First-principles data

Crystal, Symmetry, System, Functional, Remark, Result
O_i point defect near the interface of a-Al2O3 on a-InGaZn4O7, -, "4.3 Å into the amorphous InGaZn4O7 from interface 1, bonded to 1 Ga + 1 In + 2 Zn at charge 0, bonded to 2 Al + 1 In + 1 Zn at charge -2, Fermi level at the VBM of amorphous InGaZn4O7, against O2 molecules", HISS, one site in one model; the defect moves or rebonds away from this site; not checked against measurements, formation energy of the 0 charge state 0.95 eV
monoclinic HfO2, P2_1/c, "pair made of a substitutional niobium impurity at the hafnium site and a substitutional zirconium impurity at the hafnium site (NbHf–ZrHf), q = -1, S = 1, approximate C1 symmetry", HSE06, -, summed spin population Σρ(Hf) 0.08 electrons; summed spin population Σρ(Nb) 1.49 electrons; summed spin population Σρ(O) 0.42 electrons; summed spin population Σρ(Zr) 0.02 electrons
amorphous In-Ga-Zn oxide (In:Ga:Zn = 2:1:3), -, "O atom (bonded to 2 Ga and 1 Zn; to 1 In, 2 Ga and 1 Zn without the defect; 3.91 Å from the defect) at interstitial H (charge -1; as a hydroxyl; nearest metals Zn at 2.6 Å, Zn at 2.6 Å, In at 2.6 Å, In at 2.8 Å and In at 2.8 Å)", r2SCAN, "such values missed their lab check; a learned potential made the glass; it may ionize in a larger cell; metals trap two of the electrons, and in HSE06 such forms are almost never as stable as charge +1; includes a lasting rearrangement of the glass", NQCC C_Q for ¹⁷O 4.15 MHz; electric-field-gradient (EFG) asymmetry η 0.77
MoOF4(ads) → MoOF3(ads) + F(ads) on Mo(110) at a Si precoverage of 10.7 nm⁻², -, supercell area of 1.12 nm², optB88-vdW//rev-vdW-DF2, the same calculation in rev-vdW-DF2 missed its lab check on clean surfaces' barriers; it binds differently on the clean surface, "ETS(covered) − ETS(clean), both relative to the gas phase 2.65 eV"
Sb interstitial in a-AlN, -, "in the 0 charge state, mean over the most stable site of each cell", r2SCAN, this method missed its lab check; a learned potential made the glass; charge or spin leaves the guest in some cells, shortest Sb–X distance (X = any atom) 2.12 Å
clean AlN(000-1)-2×2 with Al adatoms, -, "reaction N2H4(g) → N2H3* + H* (dissociative adsorption; N2H3 goes to the Al adatom and H to the N rest atom) at an adatom and the nearest rest atom (bare Al and bare N), 1.00 nm² cell", transition-state theory on HSE06-D3(BJ)//r2SCAN+rVV10, r2SCAN+rVV10 missed its lab check on barriers, log10 of the rate constant in s⁻¹ from the adsorbed state at 1100 °C 10.8; log10 of the rate constant in s⁻¹ from the adsorbed state at 1350 °C 11.1; log10 of the rate constant in s⁻¹ from the adsorbed state at 1600 °C 11.3
zinc blende AlN with Be on 4.17% of the cation sites and Zr on 4.17% of the cation sites, -, "stress-free, one quasi-random Al44Be2Zr2N48 cell", r2SCAN+rVV10, -, mean Bader charge on Al atoms 2.49 e; mean Bader charge on Zr atoms 2.27 e; mean Bader charge on Be atoms 1.73 e; mean Bader charge on N atoms -2.45 e
"HfO2:La (Pca2₁, La on 6.25% of cation sites, 1.56% of O sites vacant for charge balance), dopants filling adjacent (010) cation planes in turn", -, "zero stress, Hf30La2O63 supercell, homogeneous switching with the polar and spacer layers exchanging roles", r2SCAN+rVV10, another path to the same state is lower, V‡ per cation site 35.94 Å³; theoretical band-gap energy (at the transition state) 3.97 eV
the transition state for diffusion of B into the Cu(110) surface, -, "1.8 B atoms/nm², between its most stable site up to 2.15 Å deep and that 2.15 to 4.3 Å deep", rev-vdW-DF2, -, "B vibrational frequency (lower of two transverse modes, frozen lattice) 389 cm⁻¹; frozen-host vibration frequency of the boron atom for the harder of its two modes transverse to the path 669 cm⁻¹"
tungsten carbide WC, P-6m2, "vacancy-assisted palladium migration, substitutional on the C site, paired with a C vacancy, chemical potentials limited by the elemental phases or spontaneous vacancy formation, competing compounds neglected", PBEsol on r2SCAN geometries, the same calculation in r2SCAN missed its lab check; an upper bound; diffusion in real samples may be far faster, "activation energy of diffusion with equilibrium vacancies, W-rich 5.00 eV; activation energy of diffusion with equilibrium vacancies, C-rich 5.49 eV"
"In-Ga-Zn oxide (amorphous, 2:2:1 metal atomic ratio)", -, "O atom (of a hydroxyl; neighbours In at 2.32 Å (which has 6 O), In at 2.34 Å (5 O), In at 2.35 Å (6 O); H at 0.989 Å; 0.99 Å from the defect) at interstitial H (charge +1; as a hydroxyl; nearest metals In at 2.7 Å, Zn at 2.9 Å, In at 3.0 Å, Zn at 3.0 Å and In at 3.0 Å)", r2SCAN, "not checked against measurements; a learned potential made the glass; includes a lasting rearrangement of the glass; without the cell's charged background, about 0.2 eV higher per unit of positive charge; with the core hole its sign may differ", initial-state O 1s core-level binding energy shift relative to the O average in the defect-free film -0.07 eV; initial-state ΔBE(O 1s) vs. the same atom without the defect 0.40 eV
C, Fd-3m, "pair made of a substitutional boron dopant and a substitutional sulfur dopant (BC–SC), charge 0, spin 1/2, about Cs symmetry, nucleus: C with 3 C at 1.50 to 1.55 Å and 1 S at 1.70 Å, 1.7 Å from the atom with the most spin, mean of 2 alike", r2SCAN on HSE06 geometries, -, net spin within the atom's Voronoi cell 0.095 electrons
"erbium-doped Hf0.5Zr0.5O2 in the polar Pca2_1 phase, Er on 6.25% of cation sites with compensating V_O on 1.56% of O sites", -, "-2% biaxial strain relative to the polar phase's (001) plane, lowest-energy orientation for this phase, one Hf15Zr15Er2O63 SQS cell", PBEsol, not checked against measurements, smallest pseudocubic lattice constant 4.948 Å; intermediate pseudocubic lattice parameter 5.147 Å; maximum pseudocubic lattice parameter 5.275 Å
alpha-quartz SiO2, P3_221, "pair made of a substitutional zirconium impurity at the silicon site and a missing silicon atom (ZrSi–VSi), net spin moment: 0 μB for charge -2, 1 μB for charge -3, metastable defect configuration for charge -2", HSE06, it has rearranged away from the named sites; the same atoms are lower as another defect; one charge is never the lowest (negative U); an unsure charge correction, mass-weighted structural difference ΔQ = (Σ mi ΔR_i²)^½ between charge states -2 and -3 7.96 amu^½ Å; largest shift in atomic position between the relaxed -2 and -3 charge states 0.82 Å
Ir(111) (clean surface), -, "ordered monolayer of the sulfonic acid C6H6O3S (R-SO3H → RSO3* + ½ H2, R = phenyl), Γ = 4.49 molecules nm⁻², 2/cell", optB88-vdW on rev-vdW-DF2 geometries, this kind of calculation missed its lab check; such changes were mostly too negative; noisy by about 0.05 eV, work-function modification Δϕ due to the coating -3.31 eV
amorphous In-Zn-O with In:Zn = 1:2, -, "H atom (of a hydroxyl; nearest O at 0.995 and 1.67 Å; its O has Zn at 2.09 Å (which has 5 O), In at 2.15 Å (5 O), In at 2.16 Å (5 O)) at interstitial H (charge -1; as a hydroxyl; nearest metals Zn at 2.2 Å, Zn at 2.5 Å, Zn at 2.6 Å, In at 2.8 Å and In at 2.9 Å)", LAK on r2SCAN geometries, "such values missed their lab check, which had only other elements; a learned potential made the glass; it may ionize in a larger cell; metals trap two of the electrons, and in HSE06 such forms are almost never as stable as charge +1", ²H QCC (C_Q) 0.199 MHz; electric-field-gradient (EFG) asymmetry η 0.08
tungsten on the gallium site with added hydrogen near the interface of a-Al2O3 on a-InGa3Zn2O8, -, 6.4 Å from interface 1 on the amorphous InGa3Zn2O8 side, r2SCAN, one site in one model; shallow levels aren't counted; includes a wider rearrangement of the stack, thermodynamically stable charge state for all Fermi levels in the gap of amorphous InGa3Zn2O8 4 e
amorphous In-Ga-O with In:Ga = 1:1, -, "In atom (bonded to 5 O at 2.04 to 2.26 Å) (the lower in coupling of 2 such), pristine structure from quench run 6", r2SCAN with semicore states, "such values missed their lab check, which had only other elements; a learned potential made the glass", nuclear quadrupole interaction constant C_Q(¹¹⁵In) -199 MHz
"neodymium-doped ZrO2 in the polar Pca2_1 phase, Nd on 6.25% of cation sites with compensating V_O on 1.56% of O sites", -, "film orientation (111), 0% biaxial strain, single quasi-random Zr30Nd2O63 supercell, lowest unconstrained path located for switching 32 formula units", HSE06 on r2SCAN+rVV10 geometries, not checked against measurements, polarization reversal barrier 24.6 meV per formula unit
3C-GaP, -, "pair made of a substitutional silicon impurity at the gallium site and a substitutional tellurium impurity at the phosphorus site (SiGa–TeP), ground-state structure at each charge state q", HSE06, not checked against measurements, "formation energy relative to the unstrained crystal at -1.5% hydrostatic volume strain, defect charge 0 99 meV; formation energy relative to the unstrained crystal at +1.5% hydrostatic volume strain, defect charge 0 -99 meV; ΔEf at -2% biaxial strain in the (001) plane, lowest-energy defect orientation, q = 0 141 meV; ΔEf at +2% biaxial strain in the (001) plane, lowest-energy defect orientation, q = 0 -160 meV; E_form(ε = -1%) − E_form(ε = 0), uniaxial σ ∥ [110], q = 0, lowest-energy orientation 21 meV; E_form(ε = +1%) − E_form(ε = 0), uniaxial σ ∥ [110], q = 0, lowest-energy orientation -53 meV"
niobium silicide NbSi2, P6_222, substitutional chromium impurity at the silicon site (CrSi), r2SCAN, not checked against measurements, solution energy of Cr relative to bulk Cr and bulk Si 1.86 eV
SiO2 on (1-100) 4H-SiC, -, C atom (bonded to 3 Si at 1.78 to 1.79 Å; 3.4 Å from the defect's centre; 1.2 Å into the 4H-SiC from the interface) at interstitial C (charge -1; spin moment 1 μB; 1.2 Å into the amorphous SiO2 from the interface) in a stack, PBEsol ΔSCF on HSE06 geometries, atoms' shifts narrowly missed their lab check; one small model of the interface; the mean of any spin-split line, defect-induced shift in the C 1s binding energy of the same atom -3.60 eV
amorphous In-Ga-O with In:Ga = 2:1, -, "O atom (neighbours In at 2.10 Å (which has 6 O), In at 2.18 Å (6 O), In at 2.20 Å (4 O), In at 2.22 Å (6 O); 2.53 Å from the defect) at interstitial H (charge -1; as H on metal; nearest metals In at 1.8 Å, In at 2.3 Å, Ga at 2.5 Å, In at 3.2 Å and Ga at 3.5 Å)", LAK on r2SCAN geometries, such values missed their lab check; a learned potential made the glass; usually not the lowest form at this charge, NQCC C_Q for ¹⁷O -1.59 MHz; electric-field-gradient (EFG) asymmetry η 0.52
extra Ag atom in amorphous SiO2 with one OH group per six Si, -, "εF = Eg/2, referenced to the VBM", HSE06 on r2SCAN geometries, not checked against measurements; the glass is a bond-switching model, thermodynamically stable charge state 1 e